According to r²SCAN, the (433) twin boundary in β-tin (remark: r2SCAN puts another bulk phase lower; a lower structure may exist; may depend on the cell's size; the boundary is a wide layer) has a shortest Sn-Sn distance of 2.89 Å.